{"compound": "monoclinic La₂Zn₃In₂", "space_group": "C2/m", "method": "DFT (r2SCAN)", "mean Bader basin volume (La) [Å³]": 24.8, "mean Bader basin volume (Zn) [Å³]": 20.4, "mean Bader basin volume (In) [Å³]": 27.8}
{"compound": "tetragonal BaZrN₂", "space_group": "P4/nmm", "method": "DFT (r2SCAN)", "mean Bader basin volume (Ba) [Å³]": 25.8, "mean Bader basin volume (Zr) [Å³]": 11.9, "mean Bader basin volume (N) [Å³]": 17.7}
{"compound": "TiTaMo", "space_group": "P3m1", "method": "DFT (r2SCAN)", "mean Bader basin volume (Ti) [Å³]": 10.9, "mean Bader basin volume (Ta) [Å³]": 18.9, "mean Bader basin volume (Mo) [Å³]": 20.4}
{"compound": "hexagonal CaPtZn", "space_group": "P6₃/mmc", "method": "DFT (r2SCAN)", "mean Bader basin volume (Ca) [Å³]": 13.5, "mean Bader basin volume (Pt) [Å³]": 31.2, "mean Bader basin volume (Zn) [Å³]": 17.5}
{"compound": "Mg3FeAl12Si4O24(BO3)4", "space_group": "Pm", "method": "r2SCAN+U", "mean Bader basin volume (Mg) [Å³]": 5.0, "mean Bader basin volume (Fe) [Å³]": 11.5, "mean Bader basin volume (Al) [Å³]": 3.3, "mean Bader basin volume (Si) [Å³]": 2.8, "mean Bader basin volume (B) [Å³]": 1.6, "mean Bader basin volume (O) [Å³]": 15.2}
{"compound": "cubic Ti₂IrGa", "space_group": "F-43m", "method": "DFT (r2SCAN)", "mean Bader basin volume (Ti) [Å³]": 10.6, "mean Bader basin volume (Ir) [Å³]": 24.2, "mean Bader basin volume (Ga) [Å³]": 14.3}
{"compound": "tetragonal Ca₂MnRh₄Sb₃", "space_group": "P-4m2", "method": "DFT (r2SCAN)", "mean Bader basin volume (Ca) [Å³]": 14.1, "mean Bader basin volume (Mn) [Å³]": 13.9, "mean Bader basin volume (Rh) [Å³]": 22.5, "mean Bader basin volume (Sb) [Å³]": 23.6}
{"compound": "BaMg2Ag", "space_group": "R3m", "method": "DFT (r2SCAN)", "mean Bader basin volume (Ba) [Å³]": 35.6, "mean Bader basin volume (Mg) [Å³]": 18.6, "mean Bader basin volume (Ag) [Å³]": 53.3}
{"compound": "rhombohedral Cs₂UTe₃O₁₂", "space_group": "R-3m", "method": "DFT (r2SCAN)", "mean Bader basin volume (Cs) [Å³]": 37.2, "mean Bader basin volume (U) [Å³]": 15.6, "mean Bader basin volume (Te) [Å³]": 9.1, "mean Bader basin volume (O) [Å³]": 15.0}
{"compound": "tetragonal HfZr₂Sn", "space_group": "P4/mmm", "method": "DFT (r2SCAN)", "mean Bader basin volume (Hf) [Å³]": 20.5, "mean Bader basin volume (Zr) [Å³]": 19.0, "mean Bader basin volume (Sn) [Å³]": 29.7}
{"compound": "triclinic ZnNiP₂O₇", "space_group": "P-1", "method": "r2SCAN+U", "mean Bader basin volume (Zn) [Å³]": 9.1, "mean Bader basin volume (Ni) [Å³]": 10.1, "mean Bader basin volume (P) [Å³]": 2.7, "mean Bader basin volume (O) [Å³]": 13.6}
{"compound": "monoclinic Ga₂TiO₅", "space_group": "P2₁", "method": "DFT (r2SCAN)", "mean Bader basin volume (Ga) [Å³]": 7.3, "mean Bader basin volume (Ti) [Å³]": 7.1, "mean Bader basin volume (O) [Å³]": 13.3}
{"compound": "monoclinic La₂YbNbO₆", "space_group": "P2₁/c", "method": "DFT (r2SCAN)", "mean Bader basin volume (La) [Å³]": 18.6, "mean Bader basin volume (Yb) [Å³]": 12.9, "mean Bader basin volume (Nb) [Å³]": 10.3, "mean Bader basin volume (O) [Å³]": 13.5}
{"compound": "cubic MoMn₃N", "space_group": "Pm-3m", "method": "DFT (r2SCAN)", "mean Bader basin volume (Mo) [Å³]": 18.2, "mean Bader basin volume (Mn) [Å³]": 11.1, "mean Bader basin volume (N) [Å³]": 8.9}
{"compound": "rhombohedral Ti₂InC", "space_group": "R3m", "method": "DFT (r2SCAN)", "mean Bader basin volume (Ti) [Å³]": 10.4, "mean Bader basin volume (In) [Å³]": 25.6, "mean Bader basin volume (C) [Å³]": 13.7}
{"compound": "orthorhombic Ti₆C₄Sb", "space_group": "Cmcm", "method": "DFT (r2SCAN)", "mean Bader basin volume (Ti) [Å³]": 9.4, "mean Bader basin volume (C) [Å³]": 13.6, "mean Bader basin volume (Sb) [Å³]": 26.9}